Calculated properties

1. Ni₄Y₃P₄ (Immm, No. 71): r2SCAN calculated band-gap energy 0.00 eV
2. MgNiSi2 (P21/m), dilute Sb solute: r2SCAN dissolution energy of antimony 0.58 eV, Sb solution enthalpy at saturation 1.46 eV, relaxation volume of the Sb solute 10.5 Å³